Crystal & System & Functional & Remark & Result \\
\hline
polar orthorhombic (Pca21) ZrO2 with Sc on 3.12% of the cation sites and F on 1.56% of the anion sites & stress-free, one quasi-random Zr31ScO63F cell, uniform polarization reversal with the polar and spacer layers swapping roles & DFT (r2SCAN) & not checked against measurements; another path to the same state is lower & polarisation switching barrier 83.6 meV per formula unit \\
Hf,C-codoped wurtzite AlN with 8.33% of the cation sites occupied by Hf and 8.33% of the anion sites by C & stress-free, single Al$_{44}$Hf$_4$C$_4$N$_{44}$ special quasirandom structure, lowest-barrier path found without constraints for polarization reversal in 48 formula units & DFT (PBEsol) & not checked against measurements & polarisation switching barrier 83.7 meV per formula unit \\
polar orthorhombic (Pca21) HfO2 with Gd on 6.25% of the cation sites, Ce on 3.12% of the cation sites and compensating vacancies on 1.56% of the O sites & stress-free, one quasi-random Hf29Gd2CeO63 cell, lowest unconstrained path found for polarization reversal in 32 formula units & r2SCAN+rVV10 & not checked against measurements & polarisation switching barrier 54.4 meV per formula unit \\
charge-compensated Al/Ga co-doped polar orthorhombic Hf$_{0.5}$Zr$_{0.5}$O$_2$ (Pca2_1) with Al on 3.12% and Ga on 3.12% of cation sites and vacancies on 1.56% of O sites & no applied stress, one quasirandom Hf$_{15}$Zr$_{15}$AlGaO$_{63}$ supercell, single-domain homogeneous reversal, Pbcm-mediated, O crossing from one side of the cation planes to the other & DFT (PBEsol) & not checked against measurements & polarisation switching barrier 137.5 meV per formula unit; energy of the switched state relative to the initial state, with the dopant sites unchanged 6.6 meV per formula unit; P$_{sp}$ (half the switching charge along c) 70.8 μC/cm2 \\
polar orthorhombic (Pca21) ZrO$_2$ with Te on 3.12% of the cation sites & stress-free, single Zr$_{31}$TeO$_{64}$ special quasirandom structure, lowest-barrier path found without constraints for polarization reversal in 32 formula units & DFT (r2SCAN) & not checked against measurements & polarisation switching barrier 45.4 meV per formula unit \\
wurtzite Al$_{0.75}$Sc$_{0.25}$N co-doped with Ca (2.08% of cation sites) and Zr (2.08% of cation sites) & stress-free, single Al$_{34}$Sc$_{12}$ZrCaN$_{48}$ special quasirandom structure, lowest-barrier path found without constraints for polarization reversal in 48 formula units & DFT (LDA) & not checked against measurements & polarisation switching barrier 70.4 meV per formula unit \\
polar orthorhombic (Pca21) Hf$_{0.5}$Zr$_{0.5}$O$_2$ with Ce on 6.25% of the cation sites & (001) film, +2% biaxial strain, Hf$_{15}$Zr$_{15}$Ce$_2$O$_{64}$ SQS cell, homogeneous polarization switching via Pbcm with O crossing the cation planes & DFT (r2SCAN) & not checked against measurements & polarisation switching barrier 172.3 meV per formula unit; energy of the switched state relative to the initial state, with the dopant sites unchanged 0.1 meV per formula unit; P$_{sp}$ (half the switching charge along c) 74.0 μC/cm2 \\
ytterbium-doped HfO$_2$ in the polar Pca2_1 phase, Yb on 6.25% of cation sites with compensating V_O on 1.56% of O sites & stress-free, single Hf$_{30}$Yb$_2$O$_{63}$ special quasirandom structure, lowest-barrier path found without constraints for polarization reversal in 32 formula units & r2SCAN+rVV10 & not checked against measurements & polarisation switching barrier 53.0 meV per formula unit \\
Hf$_{0.5}$Zr$_{0.5}$O$_2$ (polar orthorhombic, Pca2_1) with Sc on 6.25% of cation sites and O-site vacancies of which 1.56% of O sites are compensating and 1.56% uncompensated & stress-free, one Hf$_{15}$Zr$_{15}$Sc$_2$O$_{62}$ SQS, homogeneous ferroelectric reversal along the tetragonal-mediated path & HSE06 on r2SCAN+rVV10 geometries & not checked against measurements & polarisation switching barrier 38.0 meV per formula unit \\
wurtzite AlN doped with 33.3% Sc on the cation sites & stress-free, single Al$_{32}$Sc$_{16}$N$_{48}$ special quasirandom structure, lowest-barrier path found without constraints for polarization reversal in 48 formula units & DFT (r2SCAN) & not checked against measurements & polarisation switching barrier 58.1 meV per formula unit \\
wurtzite Al$_{0.67}$Sc$_{0.33}$N doped with 2.08% B on the cation sites & cell relaxed to zero stress, single Al$_{31}$Sc$_{16}$BN$_{48}$ SQS, all units switched together via the layered hexagonal phase & DFT (PBEsol) & not checked against measurements & polarisation switching barrier 65.5 meV per formula unit; energy of the switched state relative to the initial state, with the dopant sites unchanged 3.0 meV per formula unit \\
o-ZrO$_2$ (Pca2₁, polar) & (001)-oriented layer strained biaxially by +2%, whole-crystal polarization flip in which oxygen goes through the planes of metal atoms, by way of Pbcm & HSE06 on r2SCAN+rVV10 geometries & not checked against measurements & polarisation switching barrier 180.5 meV per formula unit \\
wurtzite AlN with Ca on 8.33% of the cation sites and V on 4.17% of the cation sites & stress-free, one quasi-random Al42Ca4V2N48 cell, uniform polarization reversal through the layered hexagonal structure & DFT (PBEsol) & not checked against measurements & polarisation switching barrier 152.2 meV per formula unit; energy of the switched state relative to the initial state, with the dopant sites unchanged 3.4 meV per formula unit; P$_{sp}$ (half the switching charge along c) 125.7 μC/cm2 \\
barium-doped ZrO$_2$ in the polar Pca2_1 phase, Ba on 3.12% of cation sites with compensating V_O on 1.56% of O sites & (001) film, in-plane biaxial strain +2%, a single quasi-random Zr$_{31}$BaO$_{63}$ configuration, best (lowest) unconstrained path found for reversing P in 32 f.u. & DFT (LDA) & not checked against measurements; the path passes a structure below both polar states; its saddle is one of uniform reversal & polarisation switching barrier 26.5 meV per formula unit \\
polar orthorhombic (Pca21) HfO$_2$ with Ti on 9.38% of the cation sites & stress-free, one Hf$_{29}$Ti$_3$O$_{64}$ SQS, homogeneous ferroelectric reversal along the tetragonal-mediated path & HSE06 on r2SCAN+rVV10 geometries & not checked against measurements; the tetragonal structure is distorted & polarisation switching barrier 57.8 meV per formula unit \\
polar orthorhombic ZrO$_2$ (space group Pca2_1) with 12.5% of the cations replaced by Lu and 12.5% by Nb & stress-free, one Zr$_{24}$Lu$_4$Nb$_4$O$_{64}$ SQS, homogeneous ferroelectric reversal along the tetragonal-mediated path & DFT (PBEsol) & not checked against measurements & polarisation switching barrier 33.8 meV per formula unit; energy of the switched state relative to the initial state, with the dopant sites unchanged -1.2 meV per formula unit; P$_{sp}$ (half the switching charge along c) 54.4 μC/cm2 \\
polar orthorhombic HfO$_2$ with both Sn substitution (6.25% of cation sites) and uncompensated O-site vacancies (3.12% of O sites) & stress-free, one Hf$_{30}$Sn$_2$O$_{62}$ SQS, homogeneous ferroelectric reversal along the tetragonal-mediated path & DFT (PBEsol) & not checked against measurements; the tetragonal structure is distorted & polarisation switching barrier 75.6 meV per formula unit; energy of the switched state relative to the initial state, with the dopant sites unchanged 56.6 meV per formula unit; P$_{sp}$ (half the switching charge along c) 45.8 μC/cm2 \\
polar orthorhombic (Pca21) ZrO$_2$ with Ce on 6.25% of the cation sites & (111) film, +3% biaxial strain, Zr$_{30}$Ce$_2$O$_{64}$ SQS cell, homogeneous polarization switching via Pbcm with O crossing the cation planes & DFT (LDA) & not checked against measurements & polarisation switching barrier 161.3 meV per formula unit; energy of the switched state relative to the initial state, with the dopant sites unchanged -9.4 meV per formula unit; P$_{sp}$ (half the switching charge along c) 76.1 μC/cm2 \\
polar orthorhombic (Pca21) ZrO2 with Al on 12.5% of the cation sites and Nb on 12.5% of the cation sites & stress-free, one quasi-random Zr24Al4Nb4O64 cell, uniform polarization reversal with the polar and spacer layers swapping roles & HSE06 on r2SCAN+rVV10 geometries & not checked against measurements & polarisation switching barrier 20.7 meV per formula unit \\
polar orthorhombic HfO$_2$ (space group Pca2_1) with 6.25% of the cations replaced by Lu and 6.25% by Nb & stress-free cell, one SQS of composition Hf$_{28}$Lu$_2$Nb$_2$O$_{64}$, uniform +P to -P reversal, polar ↔ spacer layers & r2SCAN+rVV10 & not checked against measurements; another path to the same state is lower & polarisation switching barrier 84.3 meV per formula unit \\
aluminum-doped Hf$_{0.5}$Zr$_{0.5}$O$_2$ in the polar Pca2_1 phase, Al on 6.25% of cation sites with compensating V_O on 1.56% of O sites & (111) film, +1% biaxial strain, Hf$_{15}$Zr$_{15}$Al$_2$O$_{63}$ SQS cell, homogeneous polarization switching via Pbcm with O crossing the cation planes & DFT (PBEsol) & not checked against measurements & polarisation switching barrier 151.2 meV per formula unit; energy of the switched state relative to the initial state, with the dopant sites unchanged 13.7 meV per formula unit; P$_{sp}$ (half the switching charge along c) 73.1 μC/cm2 \\
polar orthorhombic Hf$_{0.5}$Zr$_{0.5}$O$_2$ (space group Pca2_1) with 12.5% of the cations replaced by Y and 12.5% by Nb & stress-free cell, one SQS of composition Hf$_{12}$Zr$_{12}$Y$_4$Nb$_4$O$_{64}$, uniform +P to -P reversal, polar ↔ spacer layers & r2SCAN+rVV10 & not checked against measurements; another path to the same state is lower & polarisation switching barrier 73.2 meV per formula unit \\
yttrium-doped ZrO$_2$ in the polar Pca2_1 phase, Y on 6.25% of cation sites with compensating V_O on 1.56% of O sites & Zr$_{30}$Y$_2$O$_{63}$ SQS (one configuration), (111) film strained biaxially by 0%, collective polarization reversal, o-t-o path & r2SCAN+rVV10 & not checked against measurements & polarisation switching barrier 32.2 meV per formula unit; energy of the switched state relative to the initial state, with the dopant sites unchanged 14.3 meV per formula unit; P$_{sp}$ (half the switching charge along c) 48.0 μC/cm2; out-of-plane spontaneous polarization 27.9 μC/cm2 \\
polar orthorhombic HfO$_2$ (space group Pca2_1) with 12.5% of the cations replaced by Gd and 12.5% by Nb & no applied stress, one quasirandom Hf$_{24}$Gd$_4$Nb$_4$O$_{64}$ supercell, single-domain homogeneous reversal, Pbcm-mediated, O crossing from one side of the cation planes to the other & DFT (PBEsol) & not checked against measurements & polarisation switching barrier 133.9 meV per formula unit; energy of the switched state relative to the initial state, with the dopant sites unchanged 0.9 meV per formula unit; P$_{sp}$ (half the switching charge along c) 67.1 μC/cm2 \\